Calculations on Rh replacing Ge (Rh<sub>Ge</sub>) in ordered GeSe<sub>0.75</sub>S<sub>0.25</sub> (space group No. 2) (chemically ordered alloy, 2i position bonded to 1 sulfur and 2 selenium atoms at 2.53 Å on average, referenced to the pure elemental phases) with DFT-HSE06 (remark: a hybrid suits this metal reservoir poorly; not checked against measurements) yield a formation energy (charge +1, Fermi level at VBM) of -0.40 eV, a formation energy (charge -2, Fermi level at VBM) of 1.91 eV and a formation energy (charge -3, Fermi level at VBM) of 3.16 eV.

Calculations on Pt replacing Sb (Pt<sub>Sb</sub>) in antimonselite (antimony selenide) (4c Wyckoff site, 6-fold coordinated by selenium at 2.95 Å on average, optimal growth conditions for incorporation, platinum and antimony chemical potentials of -0.86 and -0.37 eV relative to the pure elements) with r2SCAN+rVV10 with HSE06 band edges (remark: not checked against measurements) yield a formation energy (charge -3, Fermi level at VBM) of 4.16 eV and a defect formation enthalpy with the Fermi energy at midgap of 1.05 eV.

Calculations on interstitial Ar in InAlP2 (space group P-4m2) (in the growth that favours it most, with chemical potentials relative to the elements of 0 eV for Ar) with r2SCAN with HSE06 band edges (remark: a lower state may be missing; not checked against measurements) yield a formation energy (charge +2, Fermi level at VBM) of 3.59 eV, a formation energy (charge +1, Fermi level at VBM) of 4.21 eV, a formation energy (charge 0, Fermi level at VBM) of 4.71 eV and a defect formation enthalpy with the Fermi energy at midgap of 4.71 eV.

With r2SCAN with HSE06 band edges, we obtain for Sc replacing Li (Sc<sub>Li</sub>) in ferroelectric lithium tantalate (space group No. 161) (at the chemical-potential limit giving the lowest formation energy, Δμ(Sc) = -3.05 eV, Δμ(Li) = -1.29 eV (elemental references)) (remark: not checked against measurements) a formation energy (charge +2, Fermi level at VBM) of -8.06 eV and a defect formation enthalpy with the Fermi energy at midgap of -2.62 eV.

With DFT-HSE06, we obtain for Rh replacing Zr (Rh<sub>Zr</sub>) in ordered Hf<sub>0.5</sub>Zr<sub>0.5</sub>O<sub>2</sub> (space group No. 4) (ordered alloy, chemical potentials referenced to the elemental phases) (remark: an unsure finite-size correction; a hybrid suits this metal reservoir poorly; not checked against measurements) a formation energy (charge -5, Fermi level at VBM) of 29.24 eV.

Calculations on Ni on Ga's site in Ga3AlP4 (space group P-43m) (an ordered alloy, in the growth that favours it most, with chemical potentials relative to the elements of -0.66 eV for Ni and -0.74 eV for Ga) with r2SCAN with HSE06 band edges (remark: not checked against measurements) yield a formation energy (charge +2, Fermi level at VBM) of 2.32 eV, a formation energy (charge 0, Fermi level at VBM) of 1.75 eV, a formation energy (charge -1, Fermi level at VBM) of 2.63 eV, a formation energy (charge -2, Fermi level at VBM) of 4.25 eV and a defect formation enthalpy with the Fermi energy at midgap of 1.48 eV.

With r2SCAN+rVV10 with HSE06 band edges, we obtain for Ge replacing Cd (Ge<sub>Cd</sub>) in ordered Mg<sub>0.75</sub>Cd<sub>0.25</sub>Te (space group No. 215) (ordered phase of the alloy, optimal growth conditions for incorporation, chemical potentials of 0 eV (Ge) and -0.9 eV (Cd) relative to their elemental references) (remark: not checked against measurements) a formation energy (charge +2, Fermi level at VBM) of -0.74 eV, a formation energy (charge +1, Fermi level at VBM) of -0.15 eV, a formation energy (charge 0, Fermi level at VBM) of 0.93 eV, a formation energy (charge -1, Fermi level at VBM) of 3.82 eV, a formation energy (charge -2, Fermi level at VBM) of 7.04 eV and a defect formation enthalpy with the Fermi energy at midgap of 0.93 eV.

With DFT-HSE06, we obtain for S replacing O (S<sub>O</sub>) in t-zirconia (chemical potentials referenced to the elemental phases) (remark: not checked against measurements) a formation energy (charge +2, Fermi level at VBM) of -0.04 eV.

Calculations on Cr in an interstitial position (Cr<sub>i</sub>) in gamma-indium monoselenide (dopant-favourable growth limit, μ_Cr − μ_Cr(elemental) = -0.2 eV) with r2SCAN+rVV10 with HSE06 band edges (remark: a lower state may be missing; an unsure finite-size correction; not checked against measurements) yield a formation energy (charge +3, Fermi level at VBM) of 0.91 eV.

With r2SCAN with HSE06 band edges, we obtain for Sb replacing In (Sb<sub>In</sub>) in ordered In<sub>0.25</sub>Al<sub>0.75</sub>P (space group No. 215) (ordered phase of the alloy, optimal growth conditions for incorporation, chemical potentials of 0 eV (Sb) and -0.76 eV (In) relative to their elemental references) (remark: not checked against measurements) a formation energy (charge +2, Fermi level at VBM) of -0.86 eV, a formation energy (charge +1, Fermi level at VBM) of 0.30 eV, a formation energy (charge 0, Fermi level at VBM) of 1.96 eV, a formation energy (charge -1, Fermi level at VBM) of 4.36 eV and a defect formation enthalpy with the Fermi energy at midgap of 1.51 eV.

Calculations on Cu in an interstitial position (Cu<sub>i</sub>) in ordered Ga<sub>0.5</sub>Al<sub>0.5</sub>Sb (space group No. 115) (atomically ordered alloy, growth limit most favourable to defect formation, copper chemical potential of -0.11 eV measured from the element) with r2SCAN+rVV10 with HSE06 band edges + a hydrogenic model with r2SCAN's band mass (remark: a lower state may be missing; not converged with the cell's size; not checked against measurements) yield a formation energy (charge 0, Fermi level at VBM) of 1.96 eV.

With DFT-HSE06, we obtain for Co replacing Y (Co<sub>Y</sub>) in YAG (YAG) (chemical potentials referenced to the elemental phases) (remark: a hybrid suits this metal reservoir poorly; not checked against measurements) a formation energy (charge -2, Fermi level at VBM) of 15.72 eV.

With DFT-HSE06, we obtain for N in an interstitial position (N<sub>i</sub>) in indium gallium zinc oxide (space group No. 160) (chemical potentials referenced to the elemental phases) (remark: a lower state may be missing; not checked against measurements) a formation energy (charge +3, Fermi level at VBM) of -0.26 eV.

Calculations on Pt replacing Ta (Pt<sub>Ta</sub>) in orthorhombic tantalum(V) nitride (Wyckoff position 8f, coordinated by 6 N at 2.09 Å on average, μ_Pt − μ_Pt(element) = -0.46 eV and μ_Ta − μ_Ta(element) = -1.68 eV) with r2SCAN with HSE06 band edges (remark: not checked against measurements) yield a formation energy (charge -3, Fermi level at VBM) of 11.43 eV and a defect formation enthalpy with the Fermi energy at midgap of 6.07 eV.

Calculations on Cr in an interstitial position (Cr<sub>i</sub>) in ordered GeSe<sub>0.25</sub>S<sub>0.75</sub> (space group No. 2) (atomically ordered alloy, growth limit most favourable to defect formation, chromium chemical potential of -1.76 eV measured from the element) with r2SCAN+rVV10 with HSE06 band edges (remark: a lower state may be missing; not checked against measurements) yield a formation energy (charge +3, Fermi level at VBM) of 1.20 eV, a formation energy (charge +2, Fermi level at VBM) of 1.47 eV, a formation energy (charge +1, Fermi level at VBM) of 2.04 eV, a formation energy (charge 0, Fermi level at VBM) of 3.02 eV, a formation energy (charge -1, Fermi level at VBM) of 4.36 eV and a defect formation enthalpy with the Fermi energy at midgap of 2.85 eV.

Calculations on Pt replacing Ce (Pt<sub>Ce</sub>) in ceria (CeO<sub>2</sub>) (at the chemical-potential limit giving the lowest formation energy, Δμ(Pt) = 0 eV, Δμ(Ce) = -8.97 eV (elemental references)) with r2SCAN with HSE06 band edges (remark: not checked against measurements) yield a formation energy (charge -1, Fermi level at VBM) of 5.04 eV, a formation energy (charge -2, Fermi level at VBM) of 6.71 eV and a defect formation enthalpy with the Fermi energy at midgap of 2.60 eV.